DFT results

When a neutral Al vacancy in chalcopyrite AgAlS2 (space group I-42d) (40 atoms per supercell) is calculated with GGA-PBEsol (remark: doubtful), the total spin magnetic moment of the cell is 0.493 Bohr magnetons and the largest single-site spin moment (m_max) is 0.036 Bohr magnetons.
We ran GGA-PBEsol on Cd at the Ga position (site 2 of 2) in hexagonal Ga2S3 (1 of 12 replaced) and found that its total spin magnetic moment of the cell is 1 Bohr magnetons and its largest single-site spin moment (m_max) is 0.335 Bohr magnetons.
When Rb at the Sr position in rhombohedral Ba2SrTeO6 (space group R-3) (1 of 4 replaced) is calculated with GGA-PBEsol, the total spin magnetic moment of the cell is 0.997 Bohr magnetons and the largest single-site spin moment (m_max) is 0.075 Bohr magnetons.
When In substituting for Al (next to 6 Al, 3 Co, 2 Ni and 3 Rh) in RhCoNiAl3 (space group P3m1) (16.7% In) is calculated with MS-B86bl (remark: doubtful), the total spin magnetic moment of the cell is 2.883 Bohr magnetons.